RuPd2Co3Si3 in Amm2
functional: revTPSS
electronic DOS in a window of about ±0.2 eV centered on the Fermi energy: 0.587 states/eV per atom
spin polarization around the Fermi energy: -28.26 %
largest local spin magnetic moment μ_spin: 1.167 μB

Ti3MoAl8 in Imm2, +3% biaxial strain parallel to (001)
functional: EAM (force field)
cell volume per atom: 17.5 Å³ per atom